First-principles data

Task: estimate the DD-PBE0 on HSE06 geometries result for a technetium-on-germanium substitution in rutile GeO2 (P42/mnm) (charge +2, spin 1/2, about D2h symmetry).
Answer: integrated spin density summed over all Ge sites 0.05 electrons, integrated spin density summed over all O sites 0.10 electrons and integrated spin density summed over all Tc sites 0.85 electrons